Calculated properties

HSE06 hybrid DFT predicts that a Si dangling bond (backed by two Si and one Ge, a model of the Pb1 centre) with added O near the interface of SiO2 on Si0.75Ge0.25(001) pseudomorphic to Si (1.0 Å into the Si0.75Ge0.25 from interface 1) (remark: one site in one model; a lower structure may be missing; the passivant also bonds to other atoms; its rebonding leaves an atom further out short of a bond; its depth differs with its charge; this method missed its lab check) has an Et − Ev (0/-1), Si0.75Ge0.25 of 0.68 eV.